## ordered BaHf₀.₂₅Ti₀.₇₅O₃(3 1 0) surface (space group I4mm)
r²SCAN+rVV10 results
surface energy per unit area: 1.43 J/m2

## Y₄Rh₇As₆(2 1 1) surface (space group Im-3m)
r2SCAN meta-GGA results
surface energy per unit area: 1.40 J/m2

## Ti4Zn2N (space group Fd-3m), (111) surface
r²SCAN+rVV10 results
surface energy per unit area: 2.24 J/m2

## Au₅Cd₈(1 1 0) surface (space group I-43m)
r2SCAN meta-GGA results
surface energy per unit area: 0.74 J/m2

## KY₁₈Cu₅Si₆S₄₂(11-20) surface (space group R3)
r2SCAN meta-GGA results
remark: perhaps lowered by a distortion
surface energy per unit area: 0.67 J/m2

## Th₂Al(3 3 2) surface (space group I4/mcm)
r²SCAN+rVV10 results
surface energy per unit area: 1.46 J/m2

## BiNbO4 (space group Pnna), (001) surface
r2SCAN meta-GGA results
surface energy per unit area: 0.80 J/m2

## KHo₂CuSe₄(0 1 1) surface (space group Cmcm)
r2SCAN meta-GGA results
surface energy per unit area: 0.55 J/m2